DFT results

HSE06 run on quartz-type GeO2, Al_Ge-Al_Ge complex, charge -1, spin 1/2, about C1 symmetry, nucleus: Ge with 4 O at 1.70 to 1.75 Å, 3.66 Å from the atom with the most spin finished: nuclear quadrupole coupling constant C_Q of ⁷³Ge = 25.9 MHz, EFG asymmetry parameter η = 0.22, local spin population from Voronoi analysis = -0.001 electrons